Simulation summary

Compound  Case  Method  Remark  Quadrupole coupling C_Q of ¹¹⁵In [MHz]  Field-gradient asymmetry η
amorphous InGaZnO₄ generated with a cooling rate of 270 K/ps  In atom (bonded to 6 O; 3.85 Å from the defect) at an O vacancy holding one H (charge -1; as H on metal; the missing O was bonded to 1 In and 3 Zn; nearest metals In at 1.6 Å, In at 1.8 Å, Zn at 2.0 Å, Zn at 3.6 Å and In at 3.9 Å)  r²SCAN  such values missed their lab check, which had only other elements; a learned potential made the glass; metals trap two of the electrons, and in HSE06 such forms are almost never as stable as charge +1; includes a lasting rearrangement of the glass  164  0.83